First-principles data

[r2SCAN] TaRuAs (100) (F-43m, no. 216), half a layer of Ru termination above TaAs: theoretical band gap energy at the crystal face = 0.00 eV
[r2SCAN] wurtzite BeO (11-20) (P63mc, no. 186), BeO termination above BeO: theoretical band gap energy at the crystal face = 6.82 eV
[r²SCAN+rVV10] Tl3PS4 (Pnma), (011) surface, ending in S over S: theoretical band gap energy at the crystal face = 2.20 eV
[r2SCAN] Sr2Sc2(B2O5)(BO3)2 (010) (P-1, no. 2), O termination above SrO: theoretical band gap energy at the crystal face = 4.15 eV